DFT results

PBE predicts that Ta8GeTe (P4/nmm, No. 129) has a net magnetic moment μ of 0.0 μB/atom.
r2SCAN+rVV10 gives SrY2PdO5 (P4/mbm, No. 127) a net magnetic moment μ of 0.0 μB/atom.
r²SCAN predicts that TlMgBr3 (P63/mmc) has a net magnetic moment μ of 0.0 μB/atom.
r²SCAN gives Ag5Pb2O6 (Cm, No. 8) (remark: the magnetic order is undecided) a net magnetic moment μ of 0.0 μB/atom.
r²SCAN predicts that PaSiN3 (Pnma, No. 62) has a net magnetic moment μ of 0.0 μB/atom.
r²SCAN predicts that SrHf3O4N2 (P1, No. 1) has a net magnetic moment μ of 0.0 μB/atom.
r2SCAN+U gives Li3FeO4 (I-42m) a net magnetic moment μ of 0.4 μB/atom.
r²SCAN predicts that Ba2HfZrO6 (R-3m, No. 166) has a net magnetic moment μ of 0.0 μB/atom.